Computed values

1. monoclinic HfO2 (space group P21/c), W on Hf's site next to interstitial O, charge -1, spin 1/2, about C1 symmetry, nucleus: O with 1 W at 1.99 Å and 2 Hf at 2.07 to 2.14 Å, 1.99 Å from the atom with the most spin: PBEsol on HSE06 geometries Fermi contact hyperfine coupling a$_{iso}$ of ¹⁷O 2.07 MHz, ¹⁷O anisotropic hfi parameter (A∥ − a)/2 -6.81 MHz, ¹⁷O quadrupole coupling constant -3.01 MHz, net spin within the atom's Voronoi cell 0.052 electrons
2. MgO (space group Fm-3m), Ga on Mg's site next to interstitial H, charge +1, spin 1/2, about C4v symmetry, nucleus: O with 5 Mg at 2.11 to 2.20 Å and 1 Ga at 2.12 Å, 2.56 Å from the atom with the most spin, mean of 4 alike: PBEsol on HSE06 geometries (remark: this charge is never the stable one) Fermi contact hyperfine coupling a$_{iso}$ of ¹⁷O -78.2 MHz, ¹⁷O anisotropic hfi parameter (A∥ − a)/2 -12.2 MHz, ¹⁷O quadrupole coupling constant -1.87 MHz, net spin within the atom's Voronoi cell 0.081 electrons
3. α-Al$_2$O$_3$ (space group R-3c), $\mathrm{Ta_{Al}}$, charge -1, spin 3/2, about C3 symmetry, nucleus: O with 3 Al at 1.81 to 1.99 Å and 1 Ta at 2.16 Å, 2.16 Å from the atom with the most spin, mean of 3 alike: r2SCAN on HSE06 geometries (remark: in a test radical the isotropic part was over 25% off the all-electron value) Fermi contact hyperfine coupling a$_{iso}$ of ¹⁷O -4.86 MHz, ¹⁷O anisotropic hfi parameter (A∥ − a)/2 1.36 MHz
4. monoclinic ZrO2 (space group P21/c), Ge on Zr's site next to Nb on Zr's site, charge -2, spin 1/2, about C1 symmetry, nucleus: O with 1 Nb at 2.15 Å and 3 Zr at 2.17 to 2.28 Å, 2.15 Å from the atom with the most spin: DD-PBE0 on HSE06 geometries Fermi contact hyperfine coupling a$_{iso}$ of ¹⁷O 1.48 MHz, ¹⁷O anisotropic hfi parameter (A∥ − a)/2 -3.25 MHz, ¹⁷O quadrupole coupling constant -1.05 MHz, net spin within the atom's Voronoi cell 0.028 electrons
5. monoclinic Ga$_2$O$_3$, $\mathrm{Li_{Ga}}$–$\mathrm{In_{Ga}}$ center, charge -1, spin 1/2, on the Ga site with 4 O at a mean 1.84 Å and the Ga site with 6 O at a mean 2.00 Å, about C1 symmetry, nucleus: O with 2 Ga at 1.78 to 1.84 Å and 1 Li at 1.83 Å, 2.77 Å from the atom with the most spin: PBEsol on HSE06 geometries Fermi contact hyperfine coupling a$_{iso}$ of ¹⁷O -10.2 MHz, ¹⁷O anisotropic hfi parameter (A∥ − a)/2 -25.2 MHz, ¹⁷O quadrupole coupling constant -4.39 MHz, net spin within the atom's Voronoi cell 0.166 electrons